DFT results

r²SCAN run on Ag2HgSe3SiTe in Cm finished: mean atomic volume = 27 Å^3/atom
SevenNet-0 (machine-learned potential) run on La3N6Ti2 in I4/mmm, (101) facet, 11.6 Å film finished: surface energy γ = 0.9 J m-2